Simulation summary

crystal  space group  functional  result
TiV2Fe  Immm  r2SCAN  total magnetic moment per atom 0.0 μB per atom
NaBeAsO4  I-4  r²SCAN shifted to the HSE06 gap  direct-transition absorption onset at α = 1 × 10⁴ cm⁻¹ 6.83 eV; calculated blueshift of the absorption onset from the bandgap 0.35 eV; direct-transition absorption onset at α = 10 × 10⁴ cm⁻¹ 7.31 eV; absorption coefficient at 589 nm from direct transitions 0.00 per μm; ideal PCE at 0.5 μm absorber thickness (direct transitions only) 0.0 %
monoclinic Li4CrTaO6  C2  r²SCAN+U  largest spin magnetic moment in an atom-centered sphere 2.42 Bohr magnetons
orthorhombic Sr2CuAg  Amm2  r2SCAN  resistivity × MFP, worst axis 24.1 ×10⁻¹⁶ Ω m²